First-principles data

GeS2Sr2Te2 in P21/m by r²SCAN + spin-orbit coupling (remark: The undoped crystal's own electrons and holes change the coefficient by 10 μV/K or more up to 10¹⁸ per cm³ at 600 K and up to 10¹⁹ at 900 K, and the second set's often at heavier doping and lower temperature too. Those values hang on the gap, and on giving electrons and holes the same relaxation time. r2SCAN usually makes a gap too narrow. HSE06 gives these bands a gap of 0.99 eV) -> undoped Seebeck coefficient (300 K) -233 μV/K, undoped Seebeck coefficient (600 K) -181 μV/K, undoped Seebeck coefficient (900 K) -166 μV/K